First-principles data

When rhombohedral Pt₃Ag(112̄0) surface in R3̄m, No. 166 (thickness t = 6.9 Å) is calculated with HSE06, the N(E) within ~0.2 eV of EF is 0.510 states/eV per atom.